First-principles data

SrCuAs, thin film exposing the (11-20) face, thickness ≈ 8 Å, indices referred to the ordered cell, P substituted for the outermost As by DFT-r2SCAN → electron affinity 2.56 eV